r2SCAN with a full core hole gives an O atom (of a hydroxyl; neighbours Zn at 2.00 Å (which has 4 O), In at 2.16 Å (5 O), In at 2.60 Å (6 O); H at 0.977 Å; 0.98 Å from the defect) at interstitial H (charge +1; as a hydroxyl; nearest metals Zn at 2.3 Å, In at 2.5 Å, Zn at 2.8 Å, In at 2.9 Å and Zn at 3.1 Å) in a-InGaZnO4 model prepared by cooling at 270 K/ps (remark: such values missed their lab check; a learned potential made the glass) an O K-edge XAS onset shift vs. the same atom in the defect-free structure of 2.08 eV and an E_centroid(with defect) − E_centroid(without defect) for the same atom's O K-edge absorption of 0.80 eV.